Calculated properties

KBa$_3$Nb$_4$O$_{12}$ (space group P4/mmm), neutral Nb self-interstitial, 40-site supercell, all Δμ = 0 relative to the elemental phases by PET-OMAD-S (machine-learned potential) → energy of formation 6.35 eV
Ba$_3$Pt$_4$Zn$_7$ (space group P$\bar{1}$), neutral Zn self-interstitial, 28-site supercell, all Δμ = 0 relative to the elemental phases by r2SCAN+D3(BJ) → energy of formation 0.52 eV